{"formula": "ZnS", "sg": "F-43m", "case": "in tension along [100], other stresses relaxed", "xc": "r2SCAN", "remark": "past the first instability in r2SCAN", "lateral strain ε_lat parallel to [010] at 32.5% axial extension [%]": -7.4, "lateral strain ε_lat parallel to [010] at 35% axial extension [%]": -7.6, "lateral strain ε_lat parallel to [010] at 37.5% axial extension [%]": -7.8, "lateral strain ε_lat parallel to [010] at 40% axial extension [%]": -7.9, "lateral strain ε_lat parallel to [010] at 42.5% axial extension [%]": -8.0, "lateral strain ε_lat parallel to [010] at 45% axial extension [%]": -8.1}